amorphous In-Zn oxide (In:Zn = 2:1), O atom (bonded to 3 In; to 3 In and 1 Zn without the defect; 1.89 Å from the defect) at an O vacancy (charge +2; the missing O was bonded to 4 In; nearest metals In at 2.4 Å, In at 2.5 Å, In at 2.5 Å, In at 2.7 Å and Zn at 3.5 Å) by r2SCAN meta-GGA (remark: such values missed their lab check; a learned potential made the glass; the sign means little, as η is near 1) => nuclear quadrupole coupling constant C_Q of ¹⁷O -4.87 MHz, quadrupolar asymmetry 0.96
zinc-blende InAs (F-43m), Mo on In's site, charge +1, 2 unpaired electrons, no free-carrier scattering, 1e20 defects/cm³ by PBEsol (partly with r2SCAN force constants) + T-matrix and Boltzmann transport (remark: the same calculation in r2SCAN missed its lab check on dopants that give free carriers; the defect's scattering is probably a little low; leaves out scattering by the defect's spin or reorientation; the host's gap nearly or wholly closes in this functional) => LTC at 300 K with the defect modelled solely by changes in interatomic force constants 14.8 W/m·K
t-Hf0.5Zr0.5O2 (101) slab in vacuum (P42/nmc, 6 cation layers), indexed on a 3.6 × 3.6 × 5.2 Å cell, Hf and Zr in alternate planes, with 2 H2O taken up on each face, doped with 1 La for Hf and 1 interstitial H per 45 Å² cell, dopants in the second cation layer at the face with the higher vacuum level before doping by r2SCAN+rVV10 (remark: this method missed its lab check) => La segregation energy with respect to the middle of the slab (negative values favour segregation) -0.602 eV per La
am-In2O3, In atom (bonded to 5 O and 1 H; to 6 O without the defect; 2.08 Å from the defect) at an O vacancy holding one H (charge +1; as H on metal; the missing O was bonded to 4 In; nearest metals In at 2.1 Å, In at 2.1 Å, In at 2.4 Å, In at 2.5 Å and In at 3.5 Å) by r2SCAN meta-GGA (remark: not checked against measurements; a learned potential made the glass; without the cell's charged background, about 0.2 eV higher per unit of positive charge; with the core hole its sign may differ) => initial-state In 1s core-level binding energy shift relative to the In average in the defect-free film 0.03 eV, In 1s binding energy shift in the initial-state approximation, relative to the same atom without the defect 0.34 eV
(111)A-oriented GaAs with a clean 2×2 surface, reaction PH2C(CH3)3(g) → PHC(CH3)3* + H* (dissociative adsorption; PHC(CH3)3 goes to the Ga atom and H to the As atom) at two bonded surface atoms (bare Ga and bare As), 1.66 nm² surface cell by rev-vdW-DF2//r2SCAN+rVV10 (remark: r2SCAN+rVV10 missed its lab check on barriers) => ΔE‡ (from the adsorbed state) 1.35 eV, transition state energy with respect to the isolated reactants 0.59 eV, backward reaction barrier 0.78 eV
3C-CSi (F-43m, #216), (H_{i} + N_{C}) complex, 3C, charge state 0, point group C2v by RPBE at r2SCAN's lattice => average H–Si bond length over 2 bonds to the defect H 1.717 angstrom, average N–Si bond length over 2 bonds to the defect N 1.860 angstrom
β-N4Si3, (Ti_{Si} + Si_{N}) complex, charge 0, spin 1/2, on the N site with 3 Si at a mean 1.73 Å, about Cs symmetry, nucleus: N with 3 Si at 1.75 to 1.85 Å and 1 Ti at 2.35 Å, 2.35 Å from the atom with the most spin by HSE06 hybrid DFT => p-orbital spin population in the atom's PAW sphere -0.006 electrons
TiN(100) with one Ti at 2.2 Å depth replaced by In by BEEF-vdW on rescaled rev-vdW-DF2 geometries (remark: the same calculation in rev-vdW-DF2 missed its lab check on pure metals) => energy change on replacing one titanium atom with indium drawn from gaseous InH3 less 3/2 H2, the removed atom going to solid titanium 4.21 eV, segregation energy E_seg with respect to the same type of site at a depth of 4.2 Å (negative if this site is favoured) 0.20 eV
Mn single adatom on one-layer WS2, 3% biaxial stretch by transition-state theory on rev-vdW-DF2 with r2SCAN+rVV10's prefactor (remark: the same calculation in r2SCAN+rVV10 missed its lab check on barriers; a closer site of lower spin may have been missed; functionals disagree on its spin) => per-path rate constant for hopping in the lowest-barrier direction at 25 °C 5.3e+08 s⁻¹, per-path rate constant for hopping in the lowest-barrier direction at 100 °C 3e+09 s⁻¹, per-path rate constant for hopping in the lowest-barrier direction at 250 °C 2.2e+10 s⁻¹, per-path rate constant for hopping in the lowest-barrier direction at 400 °C 6.5e+10 s⁻¹
bare monoclinic HfO2(-111), Cl atom (in ClOS; bonded to S, and to Hf of the surface) of reacted SOCl2 (split into ClOS (on Hf and O) and Cl (on Hf)), coverage 0.76 per nm² by HSE06 ΔSCF on r2SCAN+rVV10 geometries (remark: its lab check passed, but had no case like this; other products may be lower) => E_B(Cl 2p3/2) (adsorbate-free surface E_vac = 0, calibrated to one experimental line) 204.20 eV
wurtzite GaN, (F_{i} + Sn_{Ga}) complex, charge +1, spin 1/2, about C1 symmetry, nucleus: N with 3 Ga at 1.89 to 1.95 Å and 1 F at 2.16 Å, with the most spin by HSE06 hybrid DFT => p-orbital spin population in the atom's PAW sphere 0.543 electrons
HfB2 (P6/mmm), AlB2-type structure, in shear on (0001) along [1-100], other stresses relaxed by r2SCAN meta-GGA (remark: not checked against measurements; in r2SCAN an instability sets in before the peak) => engineering shear strain γ_m corresponding to the stress maximum 28 %
polar Pca2₁ phase of ZrO2 with 6.25 cat.% Ba and compensating vacancies on 3.12% of O sites, film orientation (001), biaxial strain 0%, one Zr30Ba2O62 SQS, switching path: uniform, via Pbcm, oxygen through the cation planes by DFT (PBEsol) (remark: the same calculation in r2SCAN+rVV10 missed its lab check; real films switch at far lower fields) => E_c,int from the path's maximum slope, forward direction 15.3 MV/cm, intrinsic E_c from the steepest slope of the path (backward) 15.1 MV/cm
NbB2 (P6/mmm), Ge migration by the interstitial mechanism by RPBE on r2SCAN geometries (remark: not checked against measurements) => E_int − E_min, with E_int for the true interstitial and E_min for the lowest-energy form, on a host site 3.16 eV
OH/H-terminated Si0.5Ge0.5(100) (OH on Si and H on Ge of each dimer, alternating sides along the row), B atom (bonded to 3 F, and to O of the surface) of intact adsorbed BF3, surface coverage 0.82 nm⁻² by PBEsol ΔSCF on r2SCAN+rVV10 geometries (remark: its lab check passed, but had no case like this; one random arrangement of the alloy) => E_B(B 1s) (adsorbate-free surface E_vac = 0, calibrated to one experimental line) 198.96 eV
the gas-phase protolysis SiH(CH3)2(N(CH3)2) + H2 → SiH2(CH3)(N(CH3)2) + CH4 by transition-state theory with Eckart tunneling on CCSD(T)//ωB97X-D3(BJ) (remark: the same calculation in ωB97M-V missed its lab check on rates) => log10 rate constant (cm3 molecule-1 s-1, 100 °C, high-P limit) -50.9, log10 rate constant (cm3 molecule-1 s-1, 200 °C, high-P limit) -43.0, log10 rate constant (cm3 molecule-1 s-1, 300 °C, high-P limit) -37.8, log10 rate constant (cm3 molecule-1 s-1, 400 °C, high-P limit) -34.1
the fifth transition state in the aqueous cleavage of the Si-O bond of SiF3-OSiH3 (a cluster model of SiO2) by OH⁻, 4 further explicit waters, etchant at 1 mol/L, associative path; at this point: Si-O breaks by ωB97M-V/SMD//B3LYP-D4 => Wiberg index of the scissile Si–O bond to the leaving group 0.18, IAO charge on the central Si atom 1.96 e, leaving-oxygen IAO charge -0.87 e
Ti(0001) (clean surface), ordered monolayer of the phosphonic acid C4H11O3P (R-PO(OH)2 → RPO3H* + ½ H2, R = butyl) by BEEF-vdW on rev-vdW-DF2 geometries (remark: this kind of calculation missed its lab check; r2SCAN+rVV10's magnetism here may be an artefact; at one density or more, without spin, though the layer may be magnetic; at one density or more, a packing that reacted further is lower, so the layer may not last) => packing density with the lowest energy per molecule among 3.37, 3.85 and 4.49 3.37 molecules/nm²
CHf (Fm-3m, #225), Pd_{C} defect by RPBE on r2SCAN geometries (remark: not checked against measurements) => dissolution energy of Pd with bulk Pd and diamond as reference states 3.88 eV
magnesium solute at the Σ7 CSL symmetric tilt boundary (321)[-111] in fcc rhodium, solute on the Rh site 2.4 Å away from the interface plane, boundary area of 0.81 nm² per solute atom by r2SCAN meta-GGA (remark: this method missed its lab check) => energy change on moving the solute from a substitutional site in bulk Rh to the segregation site -0.02 eV
HfZrO4 (Pc), Mg on Hf's site next to a vacancy of O, on the O site with 2 Hf + 1 Zr neighbours at a mean 2.11 Å, net spin 0 μB at charge 0 and 1 μB at charge -1 by r2SCAN + one-dimensional multiphonon theory with HSE06 coupling (remark: near or past the s-wave limit, so it only shows fast capture; such values missed their lab check badly, and real capture can be far faster) => electron capture cross-section σ_n at 300 K via direct multiphonon emission, defect charge q = 0 before capture 3.1e-14 cm²
low-cristobalite SiO2(101) carrying 4.9 single (Q³) SiOH groups per 100 Å², reaction In-O-H* + SiH3(NiPr2) → In-O-SiH3* + HNiPr2 (next cycle's ligand exchange; following O-H* + InMe3 → O-InMe2* + CH4 and then O-InMe2* + H2O → O-InMe(OH)* + CH4 and then O-InMe(OH)* + H2O → O-In(OH)2* + CH4; the grafted In is bonded to one O and one OH of the surface), 1.63 nm² supercell by r2SCAN+rVV10 (remark: not checked against measurements; the starting surface has a lower form) => adsorption energy prior to reaction (negative values indicate binding) -0.61 eV
beta-Ga2O3 (C2/m, #12), (Zn_{Ga} + Fe_{Ga}) complex, charge +1, spin 3/2, on the Ga site with 4 O at a mean 1.84 Å and the Ga site with 6 O at a mean 2.00 Å, about C1 symmetry, nucleus: Ga with 6 O at 1.91 to 2.16 Å, 3.09 Å from the atom with the most spin by HSE06 hybrid DFT (remark: the ground state is unsure) => net unpaired spin inside the atomic Voronoi polyhedron 0.006 electrons, N_s↑ − N_s↓ in the atom's PAW sphere 0.002 electrons, p-orbital spin population in the atom's PAW sphere 0.004 electrons, integrated d spin density inside the atomic PAW sphere 0.002 electrons
5-coordinate surface site on α-AlF3(01-12), ligand transfer F* + HBr → Br* + HF, which hands Br to a top Al atom (originally bonded to 5 F), 1.92 nm² surface cell by r2SCAN+rVV10 (remark: the ligand ends on another atom) => ZPVE correction to ΔE_rxn (separated products relative to separated reactants) 0.04 eV
the gas-phase oxidative addition IrCl(CO)2 + CH3OH → IrH(CH3O)Cl(CO)2 by ωB97M-V//ωB97X-D3(BJ) (remark: this method missed its lab check on transition metals' reaction enthalpies) => enthalpy change of the reaction at 298 K -39.2 kJ mol⁻¹, molar Gibbs energy change on reaction at 100 °C and a pressure of 1 bar 24.1 kJ mol⁻¹, molar Gibbs energy change on reaction at 200 °C and a pressure of 1 bar 41.0 kJ mol⁻¹, molar Gibbs energy change on reaction at 300 °C and a pressure of 1 bar 57.7 kJ mol⁻¹, molar Gibbs energy change on reaction at 400 °C and a pressure of 1 bar 74.1 kJ mol⁻¹
a-InGaZnO (In:Ga:Zn = 1:2:1), 36 Ga atoms, no defects, quench #5 by r2SCAN meta-GGA (remark: not checked against measurements; a learned potential made the glass) => mean Ga 1s core-level binding-energy shift in the initial-state approximation for the 27 sites bonded to 4 O, with respect to the mean of all Ga sites 0.06 eV, mean Ga 1s core-level binding-energy shift in the initial-state approximation for the 9 sites bonded to 5 O, with respect to the mean of all Ga sites -0.18 eV
formation of [Si(C3H2O4)2(OH)2]²⁻ and 2 H2O from [Si(C3H2O4)(OH)4]²⁻ and C3H4O4 in aqueous solution, ligand, in any protonation state: malonate by LC-ωPBE-D3(BJ)/SMD//B3LYP-D4 with no outer waters (remark: not checked against measurements, and ωB97M-V/SMD's mean absolute error on binding constants is 9.3 log units) => log K at 25 °C 8.0
one sulfur atom introduced into the amorphous TaN structure, one simulation cell, top saddle of the lowest-energy percolating diffusion path, with N at 1.61 Å and Ta at 2.33, 2.34, 2.80 Å, ZPE neglected by PBEsol on rescaled r2SCAN geometries (remark: not checked against measurements; the glass itself settled at a site, which makes this unsure; the glass itself settled at a saddle, which makes this unsure; a most stable site has a host atom moved to another place, and a lower one may have been missed; one hop may have a higher saddle; for H in metallic glasses such barriers are mostly above the measured ones; a learned potential made the glass) => activation energy of the diffusion coefficient 5.10 eV
gaseous In(SH)3, name: tris(sulfanyl)indium by binary-encounter-Bethe (BEB) theory on G0W0 levels//ωB97X-D3(BJ) (remark: not checked against measurements) => Maxwellian-averaged ionization rate coefficient at an electron temperature of 2 eV 6.3e-16 m³/s, Maxwellian-averaged ionization rate coefficient at an electron temperature of 3 eV 4.9e-15 m³/s, Maxwellian-averaged ionization rate coefficient at an electron temperature of 5 eV 2.9e-14 m³/s, Maxwellian-averaged ionization rate coefficient at an electron temperature of 10 eV 1.3e-13 m³/s
[Rh(H2O)6]^3+ + NH2OH <=> [Rh(NH2OH)(H2O)5]^3+ + H2O (aqueous), ligand, in any protonation state: hydroxylamine by r2SCAN-D4/SMD//B3LYP-D4 with no outer waters (remark: the same calculation in ωB97M-V/SMD missed its lab check; the method's mean absolute error on like measurements is 10.1 log units) => log₁₀ K_bind (25 °C) 13.2
diamond(100)-(2×1), with one H on each dimer atom, etch step (*C)2(*CH)CH + HF(g) → (*C)2(*CH)CF + H2(g) (HF replacing H), 1.01 nm² surface cell by RPBE//r2SCAN+rVV10 (remark: r2SCAN+rVV10 missed its lab check on barriers) => barrier height ΔE‡ above the adsorbed pre-reaction complex 3.85 eV, barrier height relative to the separated reactants 3.88 eV, reverse barrier from the adsorbed products 3.06 eV, max(E_later − E_earlier) over all pairs of states on the reaction pathway, desorption included 3.88 eV
hydroxylated α-Al2O3(0001) surface bearing 15.3 bridging OH per nm², reaction O-H* + TiCp(NMe2)3 → O-Ti(C5H5)(NMe2)2* + HNMe2 (first ligand exchange), 1.37 nm² supercell by r2SCAN+rVV10 => zero-point vibrational energy (ZPVE) correction to the barrier from the adsorbed state -0.11 eV, zero-point correction to E_TS − E(separated reactants) -0.09 eV, change in zero-point energy upon adsorption, before any reaction 0.02 eV